{"formula": "monoclinic CeCs2Se6U2", "sg": "C2/m, #12", "xc": "r2SCAN+rVV10", "electron effective mass m* [mₑ]": 1.60}
{"formula": "triclinic C12H20N6O2", "sg": "P-1, #2", "xc": "r2SCAN+rVV10", "dE_g/dP [meV/GPa]": -92.9, "theoretical volume deformation potential of the band gap aV [eV]": 1.16, "theoretical logarithmic volume derivative of the minimum direct bandgap [eV]": 0.57, "inverse volume compressibility [GPa]": 12.4}
{"formula": "orthorhombic As2CTi4", "sg": "Pbam, #55", "xc": "r2SCAN", "resistivity × MFP, worst axis [×10⁻¹⁶ Ω m²]": 38.0, "spin polarisation of the current [%]": 29}
{"formula": "rhombohedral Cu3F12Rb2Rh", "sg": "R-3m, #166", "xc": "r2SCAN+U", "rubidium electric field gradient (Vzz) [×10²¹ V/m²]": 0.50, "Rb-site field-gradient asymmetry parameter": 0.23, "magnitude of the Rb quadrupole coupling constant [MHz]": 1.61, "highest zero-field quadrupole resonance frequency of the Rb nuclei [MHz]": 0.814, "copper electric field gradient (Vzz) [×10²¹ V/m²]": -21.3, "Cu-site field-gradient asymmetry parameter": 0.09}